Simulation summary

formula & space group & case & theory & remark & result \\
\hline
MnFeCoPd & Amm2, No. 38 & -3% biaxial strain in the (001) plane & DFT (PBE) & - & longest distance from Mn to its first shell of neighbours 3.053 Å; strain normal to the (001) plane 2.353 % \\
ordered HfS$_{0.25}$Se$_{1.75}$ & P3m1, No. 156 & +2% biaxial strain in the (0001) plane & HSE06@PBE & - & theoretical smallest direct gap 2.207 eV \\
AlP & Pa$\bar{3}$, No. 205 & - & DFT (PBEsol) & - & elastic constant C44 51.43 GPa \\
Th3Al2 & P4/mbm & - & r2SCAN+SOC & - & formation energy -0.28 eV per atom \\
Ti$_3$W$_3$C$_5$ & Cm, No. 8 & +2.4% biaxial strain in the (001) plane & r2SCAN meta-GGA & - & density of states within about 0.4 eV of the Fermi level 0.362 states/eV per atom \\
ordered BiSbSe$_{0.5}$Te$_{2.5}$ & R3m, No. 160 & - & SevenNet-0+D3(BJ) (machine-learned potential) & - & volume 31.5 Å³ per atom \\
GaVS$_2$Se$_2$ & Pm, No. 6 & - & DFT-LDA & - & density of states within about 0.2 eV of the Fermi level 0.513 states/eV per atom \\
ordered Hf$_{0.5}$Zr$_{0.5}$S$_{1.5}$Se$_{0.5}$ & P3m1, No. 156 & - & DFT-LDA & doubtful: the gap is so narrow that the bands may be inverted & mean electron effective mass 0.48 electron masses \\
WVN$_2$ & Pmma, No. 51 & - & PET-OMat-S (machine-learned potential) & without LO-TO splitting & highest zone-center phonon frequency 632 cm⁻¹ \\
ordered MgSi$_{0.5}$Ge$_{0.5}$O$_3$ & R3, No. 146 & - & DFT (PBE) & - & mean electron effective mass 0.40 electron masses \\
ordered In$_{0.8}$Ga$_{0.2}$P$_{0.4}$As$_{0.6}$ & Imm2, No. 44 & - & r2SCAN+rVV10 & - & theoretical smallest direct gap 0.518 eV \\
CuSn$_3$O$_4$ & P4mm, No. 99 & - & r2SCAN meta-GGA & - & density of states within about 0.2 eV of the Fermi level 0.197 states/eV per atom \\